Relaxed structures from a DFT study of Ga at the Σ3 (110) twist grain boundary in bcc Mo

They can include metastable forms and reference structures, such as a clean host or a free molecule. Learned potentials proposed many of the starting structures, and made any amorphous part.

A periodic cell (GaMo155), relaxed in r2SCAN with the first 24 atoms held:
156
Lattice="7.7178 5.4573 0 -7.7178 5.4573 0 -1.2939 -1.0299 29.1011" pbc="T T T"
Mo -3.859 4.106 0.008
Mo 3.859 4.106 0.008
Mo -3.859 6.834 0.008
Mo 3.859 6.834 0.008
Mo -1.278 2.285 0.075
Mo 1.276 3.164 0.08
Mo -1.278 5.014 0.075
Mo 6.44 5.014 0.075
Mo -6.442 5.892 0.08
Mo 1.276 5.893 0.08
Mo -1.278 7.742 0.075
Mo 1.276 8.621 0.08
Mo -3.873 1.317 26.81
Mo 1.288 2.204 26.816
Mo -3.873 4.046 26.81
Mo 3.845 4.046 26.81
Mo -6.43 4.932 26.816
Mo 1.288 4.933 26.816
Mo -3.873 6.774 26.81
Mo 1.288 7.661 26.816
Mo -1.293 0.379 26.88
Mo -1.293 3.108 26.88
Mo -1.293 5.836 26.88
Mo -1.293 8.565 26.88
Mo 0 1.366 2.287
Mo 2.574 2.281 2.274
Mo -2.575 3.185 2.273
Mo -0.001 4.095 2.287
Mo -5.144 5.009 2.274
Mo 2.574 5.01 2.273
Mo -2.574 5.914 2.274
Mo 5.144 5.914 2.275
Mo -0.001 6.824 2.287
Mo 2.573 7.739 2.274
Mo -2.574 8.643 2.273
Mo -0.001 9.553 2.288
Mo -1.29 2.286 4.504
Mo 1.286 3.19 4.502
Mo -3.861 4.102 4.497
Mo 3.857 4.101 4.498
Mo -1.289 5.014 4.503
Mo 6.428 5.014 4.504
Mo -6.432 5.919 4.503
Mo 1.287 5.918 4.502
Mo -3.861 6.83 4.497
Mo 3.857 6.829 4.497
Mo -1.29 7.742 4.504
Mo 1.286 8.646 4.503
Mo -0.004 1.378 6.733
Mo 2.572 2.286 6.735
Mo -2.578 3.197 6.732
Mo -0.003 4.107 6.732
Mo -5.145 5.015 6.735
Mo 2.572 5.016 6.734
Mo -2.579 5.925 6.733
Mo 5.139 5.925 6.733
Mo -0.004 6.835 6.733
Mo 2.572 7.744 6.734
Mo -2.579 8.655 6.731
Mo -0.004 9.565 6.733
Mo -1.293 2.295 8.96
Mo 1.281 3.197 8.963
Mo -3.865 4.113 8.972
Mo 3.854 4.11 8.967
Mo -1.294 5.022 8.963
Mo 6.427 5.025 8.965
Mo -6.435 5.927 8.965
Mo 1.282 5.926 8.96
Mo -3.865 6.838 8.969
Mo 3.856 6.842 8.968
Mo -1.292 7.754 8.964
Mo 1.284 8.657 8.961
Mo -0.001 1.393 11.19
Mo 2.57 2.295 11.196
Mo -2.583 3.207 11.201
Mo -0.008 4.12 11.177
Mo -5.157 5.024 11.195
Mo 2.567 5.027 11.185
Mo -2.584 5.931 11.193
Mo 5.141 5.929 11.189
Mo -0.007 6.847 11.172
Mo 2.57 7.754 11.188
Mo -2.582 8.655 11.189
Mo 0.001 9.58 11.184
Mo -1.282 2.326 13.392
Mo 1.268 3.206 13.381
Mo 3.855 4.098 13.447
Mo 6.441 5.047 13.373
Mo -1.28 5.058 13.38
Mo -6.433 5.927 13.433
Mo 1.271 5.924 13.39
Mo 3.853 6.822 13.444
Mo -1.283 7.785 13.382
Mo 1.268 8.637 13.377
Mo -3.871 4.1 13.479
Mo -3.861 6.831 13.455
Mo -0.027 1.311 15.672
Mo -2.596 2.185 15.746
Mo -5.156 3.055 15.748
Mo -0.001 4.034 15.686
Mo -2.555 4.901 15.746
Mo 5.132 4.916 15.734
Mo 2.57 5.799 15.745
Mo -0.009 6.763 15.674
Mo -2.613 7.63 15.742
Mo 0.006 9.499 15.691
Mo 2.572 3.087 15.753
Ga -5.109 5.799 15.776
Mo -1.299 0.372 17.946
Mo 1.287 2.173 17.911
Mo -1.293 3.096 17.946
Mo -3.888 4.039 17.913
Mo 3.849 4.016 17.947
Mo 1.273 4.928 17.94
Mo -1.288 5.824 17.944
Mo 3.853 6.731 17.949
Mo 1.277 7.645 17.938
Mo -1.293 8.554 17.938
Mo -6.462 4.918 17.966
Mo -3.847 6.753 17.99
Mo -0.003 4.005 20.146
Mo -0.014 1.291 20.164
Mo -2.587 2.212 20.15
Mo -5.152 3.101 20.161
Mo 2.56 3.107 20.167
Mo -2.574 4.922 20.169
Mo 5.143 4.926 20.163
Mo -5.158 5.832 20.17
Mo 2.562 5.831 20.161
Mo -0.012 6.746 20.158
Mo -2.574 7.658 20.165
Mo -0.012 9.469 20.157
Mo -1.293 0.382 22.392
Mo -3.865 1.293 22.392
Mo 1.274 2.198 22.394
Mo -1.293 3.108 22.401
Mo -3.867 4.022 22.393
Mo 3.852 4.021 22.39
Mo -6.441 4.926 22.393
Mo 1.273 4.926 22.393
Mo -1.296 5.837 22.391
Mo -3.867 6.752 22.393
Mo 1.274 7.656 22.39
Mo -1.294 8.569 22.407
Mo -0.009 1.298 24.618
Mo -2.578 2.201 24.614
Mo -5.153 3.117 24.606
Mo 2.563 3.117 24.607
Mo -7.728 4.027 24.615
Mo -0.011 4.028 24.615
Mo -2.577 4.931 24.617
Mo 5.138 4.933 24.622
Mo -5.154 5.845 24.604
Mo 2.564 5.845 24.603
Mo -0.007 6.755 24.622
Mo -2.577 7.659 24.615

A periodic cell (GaMo155), relaxed in r2SCAN with the first 24 atoms held:
156
Lattice="7.7178 5.4573 0 -7.7178 5.4573 0 -1.2939 -1.0299 29.1011" pbc="T T T"
Mo -3.859 4.106 0.008
Mo 3.859 4.106 0.008
Mo -3.859 6.834 0.008
Mo 3.859 6.834 0.008
Mo -1.278 2.285 0.075
Mo 1.276 3.164 0.08
Mo -1.278 5.014 0.075
Mo 6.44 5.014 0.075
Mo -6.442 5.892 0.08
Mo 1.276 5.893 0.08
Mo -1.278 7.742 0.075
Mo 1.276 8.621 0.08
Mo -3.873 1.317 26.81
Mo 1.288 2.204 26.816
Mo -3.873 4.046 26.81
Mo 3.845 4.046 26.81
Mo -6.43 4.932 26.816
Mo 1.288 4.933 26.816
Mo -3.873 6.774 26.81
Mo 1.288 7.661 26.816
Mo -1.293 0.379 26.88
Mo -1.293 3.108 26.88
Mo -1.293 5.836 26.88
Mo -1.293 8.565 26.88
Mo -0.001 1.366 2.29
Mo 2.574 2.28 2.273
Mo -2.575 3.185 2.276
Mo 0 4.094 2.286
Mo -5.144 5.009 2.275
Mo 2.574 5.009 2.276
Mo -2.574 5.913 2.273
Mo 5.144 5.913 2.272
Mo -0.002 6.822 2.289
Mo 2.574 7.738 2.275
Mo -2.575 8.643 2.276
Mo -0.001 9.549 2.285
Mo -1.289 2.283 4.504
Mo 1.286 3.188 4.505
Mo -3.86 4.1 4.497
Mo 3.858 4.102 4.493
Mo -1.29 5.012 4.506
Mo 6.428 5.012 4.506
Mo -6.433 5.913 4.498
Mo 1.286 5.916 4.503
Mo -3.862 6.828 4.5
Mo 3.856 6.828 4.5
Mo -1.29 7.741 4.504
Mo 1.286 8.645 4.504
Mo -0.003 1.377 6.737
Mo 2.572 2.283 6.726
Mo -2.58 3.194 6.732
Mo -0.004 4.104 6.733
Mo -5.146 5.012 6.741
Mo 2.57 5.014 6.742
Mo -2.576 5.923 6.733
Mo 5.138 5.923 6.733
Mo -0.003 6.833 6.734
Mo 2.572 7.743 6.733
Mo -2.579 8.651 6.735
Mo -0.002 9.561 6.735
Mo -1.294 2.287 8.958
Mo 1.287 3.194 8.961
Mo -3.867 4.104 8.962
Mo 3.853 4.106 8.969
Mo -1.295 5.018 8.954
Mo 6.425 5.019 8.964
Mo -6.432 5.926 8.963
Mo 1.286 5.928 8.956
Mo -3.866 6.841 8.968
Mo 3.86 6.846 8.979
Mo -1.291 7.75 8.964
Mo 1.275 8.64 8.976
Mo 0.014 4.097 11.14
Mo -0.008 1.377 11.181
Mo 2.569 2.296 11.194
Mo -2.568 3.22 11.221
Mo -5.157 5.022 11.187
Mo 2.575 5.027 11.189
Mo -2.6 5.933 11.165
Mo 5.136 5.924 11.191
Mo -0.03 6.811 11.216
Mo 2.568 7.753 11.184
Mo -2.579 8.664 11.194
Mo -0.003 9.577 11.179
Mo -1.283 2.311 13.379
Mo 1.248 3.214 13.386
Ga -1.252 5.056 13.354
Mo 6.435 5.056 13.388
Mo -6.444 5.927 13.395
Mo 1.303 5.94 13.383
Mo -3.85 6.812 13.441
Mo 3.861 6.816 13.447
Mo -1.292 7.798 13.385
Mo 1.264 8.658 13.383
Mo -3.883 4.087 13.459
Mo 3.853 4.09 13.459
Mo -0.005 1.301 15.685
Mo -2.592 2.19 15.748
Mo -5.145 3.081 15.738
Mo -0.002 4.027 15.675
Mo -2.574 4.927 15.7
Mo 5.129 4.928 15.741
Mo 2.577 5.805 15.749
Mo -0.013 6.757 15.654
Mo -0.007 9.493 15.686
Mo 2.572 3.078 15.752
Mo -5.14 5.817 15.759
Mo -2.593 7.673 15.752
Mo -1.294 0.373 17.947
Mo 1.274 2.203 17.941
Mo -1.29 3.103 17.934
Mo -3.861 4.008 17.939
Mo -6.438 4.93 17.941
Mo 1.272 4.927 17.937
Mo -1.3 5.834 17.935
Mo -3.858 6.735 17.945
Mo 1.274 7.652 17.929
Mo -1.29 8.561 17.942
Mo 3.85 4.01 17.957
Mo 3.849 6.738 17.951
Mo -0.009 1.289 20.158
Mo -2.578 2.204 20.161
Mo -5.155 3.105 20.164
Mo 2.565 3.104 20.162
Mo -0.01 4.02 20.156
Mo -2.577 4.93 20.16
Mo 5.14 4.931 20.165
Mo -5.153 5.831 20.161
Mo 2.562 5.837 20.161
Mo -0.01 6.744 20.153
Mo -2.577 7.658 20.165
Mo -0.007 9.472 20.157
Mo -1.293 0.383 22.398
Mo -3.865 1.295 22.394
Mo 1.276 2.199 22.393
Mo -1.292 3.111 22.398
Mo -3.865 4.024 22.392
Mo 3.852 4.024 22.393
Mo -6.441 4.929 22.393
Mo 1.275 4.928 22.392
Mo -1.292 5.84 22.398
Mo -3.864 6.752 22.393
Mo 1.277 7.657 22.392
Mo -1.292 8.568 22.399
Mo -0.008 1.3 24.616
Mo -2.577 2.202 24.617
Mo -5.154 3.118 24.604
Mo 2.564 3.118 24.605
Mo -7.727 4.029 24.617
Mo -0.008 4.029 24.617
Mo -2.577 4.931 24.616
Mo 5.141 4.931 24.616
Mo -5.154 5.846 24.606
Mo 2.565 5.846 24.605
Mo -0.009 6.756 24.617
Mo -2.578 7.66 24.616

A periodic cell (GaMo155), relaxed in r2SCAN with the first 24 atoms held:
156
Lattice="7.7178 5.4573 0 -7.7178 5.4573 0 -1.2939 -1.0299 29.1011" pbc="T T T"
Mo -3.859 4.106 0.008
Mo 3.859 4.106 0.008
Mo -3.859 6.834 0.008
Mo 3.859 6.834 0.008
Mo -1.278 2.285 0.075
Mo 1.276 3.164 0.08
Mo -1.278 5.014 0.075
Mo 6.44 5.014 0.075
Mo -6.442 5.892 0.08
Mo 1.276 5.893 0.08
Mo -1.278 7.742 0.075
Mo 1.276 8.621 0.08
Mo -3.873 1.317 26.81
Mo 1.288 2.204 26.816
Mo -3.873 4.046 26.81
Mo 3.845 4.046 26.81
Mo -6.43 4.932 26.816
Mo 1.288 4.933 26.816
Mo -3.873 6.774 26.81
Mo 1.288 7.661 26.816
Mo -1.293 0.379 26.88
Mo -1.293 3.108 26.88
Mo -1.293 5.836 26.88
Mo -1.293 8.565 26.88
Mo 0.002 1.355 2.286
Mo 2.577 2.27 2.276
Mo -2.571 3.173 2.272
Mo 0.002 4.084 2.289
Mo -5.14 4.998 2.273
Mo 2.576 4.998 2.272
Mo -2.571 5.902 2.275
Mo 5.147 5.903 2.275
Mo 0.003 6.814 2.285
Mo 2.577 7.727 2.276
Mo -2.571 8.632 2.274
Mo 0.003 9.542 2.289
Mo -1.284 2.263 4.505
Mo 1.292 3.168 4.503
Mo -3.853 4.081 4.499
Mo 3.864 4.081 4.5
Mo -1.282 4.995 4.499
Mo 6.434 4.992 4.504
Mo -6.425 5.896 4.505
Mo 1.292 5.896 4.505
Mo -3.855 6.809 4.497
Mo 3.861 6.807 4.493
Mo -1.284 7.72 4.505
Mo 1.291 8.624 4.503
Mo 0.006 1.345 6.732
Mo 2.583 2.254 6.733
Mo -2.569 3.165 6.725
Mo 0.007 4.072 6.737
Mo -5.139 4.983 6.734
Mo 2.583 4.984 6.734
Mo -2.569 5.894 6.74
Mo 5.15 5.892 6.741
Mo 0.005 6.802 6.735
Mo 2.582 7.713 6.736
Mo -2.571 8.621 6.731
Mo 0.007 9.53 6.734
Mo -1.285 2.253 8.961
Mo 1.296 3.161 8.957
Mo -3.848 4.064 8.967
Mo 3.86 4.057 8.98
Mo -1.284 4.979 8.963
Mo 6.433 4.975 8.956
Mo -6.421 5.885 8.952
Mo 1.296 5.885 8.963
Mo -3.849 6.801 8.961
Mo 3.867 6.798 8.969
Mo -1.272 7.722 8.977
Mo 1.293 8.611 8.963
Mo -0.012 1.351 11.137
Mo 2.569 2.222 11.223
Mo -2.565 3.147 11.194
Mo 0.011 4.071 11.182
Mo -5.113 4.967 11.162
Mo 2.584 4.978 11.192
Mo -2.558 5.88 11.188
Mo 5.145 5.873 11.192
Mo 0.006 6.786 11.179
Mo 2.582 7.695 11.194
Mo -2.567 8.605 11.185
Mo 0.032 9.55 11.217
Ga -6.466 5.855 13.338
Mo -1.241 2.232 13.38
Mo 1.286 3.14 13.382
Mo -3.858 4.065 13.441
Mo -1.269 4.978 13.39
Mo 6.416 4.964 13.38
Mo 1.286 5.854 13.391
Mo -1.26 7.706 13.379
Mo 1.293 8.569 13.386
Mo 3.857 4.061 13.453
Mo -3.834 6.79 13.463
Mo 3.867 6.79 13.461
Mo -0.005 1.334 15.675
Mo -2.58 2.248 15.747
Mo -0.002 4.057 15.681
Mo 5.134 4.981 15.748
Mo -5.157 5.866 15.697
Mo 0 6.78 15.684
Mo -2.582 7.702 15.735
Mo -0.003 9.512 15.662
Mo -5.134 3.12 15.753
Mo 2.588 3.145 15.761
Mo -2.588 4.972 15.755
Mo 2.581 5.86 15.75
Mo -1.281 0.412 17.939
Mo 1.281 2.236 17.934
Mo -1.283 3.134 17.941
Mo -3.868 4.058 17.943
Mo -6.428 4.963 17.931
Mo 1.283 4.966 17.947
Mo -1.289 5.865 17.94
Mo -3.865 6.784 17.941
Mo 1.281 7.692 17.943
Mo -1.283 8.599 17.931
Mo 3.863 4.054 17.953
Mo 3.861 6.782 17.957
Mo -0.003 1.316 20.155
Mo -2.573 2.233 20.162
Mo -5.15 3.136 20.163
Mo 2.569 3.132 20.162
Mo -0.004 4.048 20.157
Mo -2.574 4.961 20.161
Mo 5.148 4.957 20.162
Mo -5.15 5.864 20.159
Mo 2.569 5.862 20.165
Mo -0.006 6.779 20.157
Mo -2.572 7.688 20.165
Mo -0.002 9.507 20.153
Mo -1.289 0.402 22.399
Mo -3.861 1.316 22.393
Mo 1.279 2.219 22.391
Mo -1.289 3.131 22.399
Mo -3.862 4.046 22.393
Mo 3.856 4.044 22.394
Mo -6.439 4.948 22.392
Mo 1.28 4.947 22.392
Mo -1.29 5.859 22.399
Mo -3.861 6.773 22.392
Mo 1.279 7.677 22.392
Mo -1.29 8.588 22.399
Mo -0.007 1.31 24.617
Mo -2.576 2.213 24.615
Mo -5.151 3.128 24.606
Mo 2.566 3.129 24.606
Mo -7.725 4.038 24.617
Mo -0.007 4.037 24.616
Mo -2.576 4.941 24.617
Mo 5.142 4.942 24.617
Mo -5.152 5.857 24.606
Mo 2.566 5.857 24.606
Mo -0.007 6.766 24.616
Mo -2.576 7.671 24.616

A periodic cell (GaMo155), relaxed in r2SCAN with the first 24 atoms held:
156
Lattice="7.7178 5.4573 0 -7.7178 5.4573 0 -1.2939 -1.0299 29.1011" pbc="T T T"
Mo -3.859 4.106 0.008
Mo 3.859 4.106 0.008
Mo -3.859 6.834 0.008
Mo 3.859 6.834 0.008
Mo -1.278 2.285 0.075
Mo 1.276 3.164 0.08
Mo -1.278 5.014 0.075
Mo 6.44 5.014 0.075
Mo -6.442 5.892 0.08
Mo 1.276 5.893 0.08
Mo -1.278 7.742 0.075
Mo 1.276 8.621 0.08
Mo -3.873 1.317 26.81
Mo 1.288 2.204 26.816
Mo -3.873 4.046 26.81
Mo 3.845 4.046 26.81
Mo -6.43 4.932 26.816
Mo 1.288 4.933 26.816
Mo -3.873 6.774 26.81
Mo 1.288 7.661 26.816
Mo -1.293 0.379 26.88
Mo -1.293 3.108 26.88
Mo -1.293 5.836 26.88
Mo -1.293 8.565 26.88
Mo 0 1.355 2.287
Mo 2.575 2.269 2.274
Mo -2.573 3.174 2.273
Mo 0 4.083 2.286
Mo -5.143 4.998 2.274
Mo 2.575 4.998 2.275
Mo -2.573 5.902 2.273
Mo 5.145 5.902 2.273
Mo 0.001 6.812 2.287
Mo 2.575 7.727 2.274
Mo -2.573 8.631 2.274
Mo 0.001 9.54 2.287
Mo -1.286 2.261 4.503
Mo 1.29 3.166 4.503
Mo -3.857 4.078 4.497
Mo 3.861 4.079 4.497
Mo -1.286 4.99 4.503
Mo 6.431 4.99 4.503
Mo -6.429 5.894 4.502
Mo 1.288 5.894 4.503
Mo -3.857 6.808 4.497
Mo 3.861 6.808 4.498
Mo -1.286 7.719 4.503
Mo 1.289 8.623 4.503
Mo 0.002 1.343 6.731
Mo 2.577 2.252 6.733
Mo -2.574 3.163 6.733
Mo 0.002 4.071 6.733
Mo -5.141 4.981 6.734
Mo 2.577 4.981 6.734
Mo -2.574 5.891 6.733
Mo 5.144 5.891 6.732
Mo 0.002 6.799 6.733
Mo 2.577 7.709 6.733
Mo -2.574 8.62 6.733
Mo 0.002 9.528 6.732
Mo -1.285 2.251 8.963
Mo 1.29 3.153 8.96
Mo -3.856 4.067 8.969
Mo 3.859 4.063 8.967
Mo -1.286 4.978 8.966
Mo 6.433 4.979 8.96
Mo -6.427 5.883 8.961
Mo 1.288 5.88 8.964
Mo -3.855 6.792 8.972
Mo 3.86 6.794 8.967
Mo -1.287 7.704 8.961
Mo 1.289 8.609 8.963
Mo 0.006 1.328 11.175
Mo 2.579 2.239 11.2
Mo -2.574 3.148 11.196
Mo -0.003 4.056 11.187
Mo -5.137 4.972 11.191
Mo 2.574 4.974 11.19
Mo -2.566 5.877 11.197
Mo 5.147 5.874 11.184
Mo -0.006 6.781 11.185
Mo 2.577 7.704 11.189
Mo -2.573 8.606 11.188
Mo 0.003 9.514 11.171
Mo -1.266 2.239 13.371
Mo 1.28 3.127 13.393
Mo 3.863 4.059 13.446
Mo -1.291 4.973 13.434
Mo 6.445 4.981 13.384
Mo -6.439 5.85 13.378
Mo 1.274 5.859 13.374
Mo 3.861 6.785 13.45
Mo -1.271 7.721 13.377
Mo 1.281 8.582 13.383
Mo -3.861 4.047 13.455
Mo -3.854 6.786 13.473
Mo -0.006 1.329 15.68
Mo -2.577 2.243 15.748
Mo -5.104 3.167 15.748
Mo 0.023 4.054 15.668
Mo 5.141 4.987 15.741
Mo -5.169 5.892 15.749
Mo 2.582 5.876 15.74
Mo -0.007 6.782 15.692
Mo -2.57 7.736 15.747
Mo 0.004 9.513 15.67
Mo 2.592 3.149 15.752
Ga -2.613 4.991 15.786
Mo -1.28 0.411 17.939
Mo 1.285 2.244 17.944
Mo -1.293 3.167 17.909
Mo 3.86 4.064 17.95
Mo -6.436 4.975 17.941
Mo 1.293 4.969 17.945
Mo -3.832 6.755 17.912
Mo 3.866 6.778 17.947
Mo 1.288 7.702 17.936
Mo -1.282 8.61 17.939
Mo -3.875 4.042 17.992
Mo -1.26 5.88 17.969
Mo -0.006 1.333 20.146
Mo 2.582 3.125 20.149
Mo -2.565 2.23 20.167
Mo -5.148 3.137 20.165
Mo 0.005 4.047 20.163
Mo -2.564 4.963 20.171
Mo 5.15 4.964 20.161
Mo -5.15 5.874 20.169
Mo 2.569 5.869 20.162
Mo 0.004 6.784 20.159
Mo -2.572 7.694 20.161
Mo 0.003 9.506 20.157
Mo -1.286 0.403 22.399
Mo -3.859 1.319 22.391
Mo 1.281 2.222 22.395
Mo -1.286 3.134 22.401
Mo -3.858 4.047 22.393
Mo 3.858 4.048 22.392
Mo 1.282 4.949 22.385
Mo -6.433 4.952 22.384
Mo -1.289 5.862 22.399
Mo -3.858 6.776 22.393
Mo 1.282 7.677 22.4
Mo -1.286 8.59 22.397
Mo -0.004 1.31 24.614
Mo -2.574 2.214 24.617
Mo -5.151 3.13 24.604
Mo 2.568 3.13 24.604
Mo -7.725 4.042 24.622
Mo -0.005 4.041 24.618
Mo -2.574 4.944 24.615
Mo 5.145 4.944 24.614
Mo -5.15 5.858 24.607
Mo 2.57 5.855 24.612
Mo -0.005 6.768 24.615
Mo -2.575 7.672 24.617

A periodic cell (GaMo155), relaxed in r2SCAN with the first 24 atoms held:
156
Lattice="7.7178 5.4573 0 -7.7178 5.4573 0 -1.2939 -1.0299 29.1011" pbc="T T T"
Mo -3.859 4.106 0.008
Mo 3.859 4.106 0.008
Mo -3.859 6.834 0.008
Mo 3.859 6.834 0.008
Mo -1.278 2.285 0.075
Mo 1.276 3.164 0.08
Mo -1.278 5.014 0.075
Mo 6.44 5.014 0.075
Mo -6.442 5.892 0.08
Mo 1.276 5.893 0.08
Mo -1.278 7.742 0.075
Mo 1.276 8.621 0.08
Mo -3.873 1.317 26.81
Mo 1.288 2.204 26.816
Mo -3.873 4.046 26.81
Mo 3.845 4.046 26.81
Mo -6.43 4.932 26.816
Mo 1.288 4.933 26.816
Mo -3.873 6.774 26.81
Mo 1.288 7.661 26.816
Mo -1.293 0.379 26.88
Mo -1.293 3.108 26.88
Mo -1.293 5.836 26.88
Mo -1.293 8.565 26.88
Mo -0.003 1.373 2.288
Mo 2.571 2.288 2.273
Mo -2.577 3.192 2.276
Mo -0.003 4.101 2.286
Mo -5.146 5.016 2.275
Mo 2.571 5.016 2.275
Mo -2.577 5.92 2.274
Mo 5.14 5.919 2.273
Mo -0.003 6.83 2.288
Mo 2.572 7.746 2.272
Mo -2.577 8.649 2.276
Mo -0.004 9.558 2.287
Mo -1.296 2.295 4.5
Mo 1.28 3.202 4.503
Mo -3.866 4.113 4.498
Mo 3.852 4.113 4.497
Mo -1.295 5.026 4.505
Mo 6.424 5.027 4.505
Mo -6.437 5.93 4.502
Mo 1.282 5.932 4.499
Mo -3.866 6.842 4.499
Mo 3.851 6.841 4.499
Mo -1.295 7.754 4.503
Mo 1.28 8.658 4.504
Mo -0.011 1.397 6.738
Mo 2.564 2.303 6.735
Mo -2.586 3.217 6.733
Mo -0.012 4.124 6.725
Mo -5.155 5.032 6.735
Mo 2.563 5.032 6.736
Mo -2.588 5.944 6.732
Mo 5.131 5.944 6.732
Mo -0.013 6.852 6.738
Mo 2.563 7.762 6.736
Mo -2.586 8.674 6.731
Mo -0.012 9.581 6.732
Mo -1.301 2.318 8.963
Mo 1.268 3.227 8.96
Mo -3.874 4.133 8.966
Mo 3.841 4.135 8.964
Mo -1.303 5.044 8.963
Mo 6.41 5.039 8.97
Mo -6.447 5.947 8.957
Mo 1.269 5.951 8.961
Mo -3.876 6.864 8.958
Mo 3.843 6.863 8.965
Mo -1.3 7.78 8.959
Mo 1.278 8.688 8.97
Mo -0.025 1.421 11.171
Mo 2.538 2.33 11.168
Mo -2.598 3.225 11.191
Mo -0.021 4.149 11.18
Mo -5.15 5.076 11.215
Mo 2.557 5.062 11.188
Mo -2.582 5.961 11.169
Mo 5.126 5.964 11.185
Mo -0.015 6.878 11.174
Mo 2.55 7.777 11.189
Mo -2.606 8.672 11.207
Mo -0.017 9.606 11.175
Mo -1.294 2.358 13.383
Mo 1.264 3.24 13.386
Mo -3.879 4.092 13.448
Mo 3.838 4.137 13.437
Mo -1.328 5.109 13.392
Mo 6.423 5.101 13.377
Mo -6.471 5.953 13.389
Mo 1.254 5.964 13.394
Ga -3.883 6.844 13.446
Mo 3.84 6.841 13.446
Mo -1.284 7.839 13.384
Mo 1.26 8.683 13.395
Mo -0.022 1.289 15.686
Mo -2.595 2.16 15.739
Mo 2.569 3.016 15.716
Mo -0.014 4.013 15.693
Mo -2.594 4.882 15.745
Mo 5.121 4.884 15.732
Mo -5.146 5.77 15.728
Mo 2.562 5.774 15.749
Mo -0.011 6.734 15.695
Mo -2.588 7.604 15.727
Mo -0.015 9.472 15.691
Mo -5.154 3.041 15.758
Mo -1.297 0.349 17.941
Mo 1.274 2.17 17.935
Mo -1.298 3.08 17.94
Mo 3.849 3.978 17.941
Mo -6.448 4.903 17.94
Mo 1.279 4.892 17.933
Mo -1.296 5.806 17.946
Mo 1.27 7.627 17.945
Mo -1.296 8.535 17.936
Mo -3.873 3.983 17.951
Mo -3.866 6.709 17.959
Mo 3.849 6.708 17.952
Mo -0.012 1.266 20.154
Mo -2.581 2.181 20.164
Mo -5.158 3.085 20.162
Mo 2.56 3.084 20.162
Mo -0.011 3.996 20.157
Mo -2.58 4.908 20.169
Mo 5.138 4.905 20.162
Mo -5.154 5.815 20.158
Mo 2.563 5.811 20.162
Mo -0.012 6.728 20.154
Mo -2.581 7.638 20.163
Mo -0.011 9.456 20.165
Mo -1.296 0.371 22.401
Mo -3.866 1.281 22.391
Mo 1.275 2.184 22.393
Mo -1.293 3.096 22.398
Mo -3.868 4.01 22.394
Mo 3.851 4.01 22.393
Mo -6.445 4.914 22.391
Mo 1.274 4.915 22.393
Mo -1.296 5.827 22.398
Mo -3.867 6.739 22.393
Mo 1.275 7.639 22.396
Mo -1.294 8.555 22.397
Mo -0.01 1.292 24.617
Mo -2.579 2.195 24.618
Mo -5.154 3.11 24.605
Mo 2.563 3.11 24.605
Mo -7.728 4.022 24.617
Mo -0.01 4.021 24.616
Mo -2.577 4.923 24.617
Mo 5.139 4.923 24.616
Mo -5.154 5.839 24.607
Mo 2.564 5.837 24.607
Mo -0.01 6.75 24.617
Mo -2.578 7.652 24.617
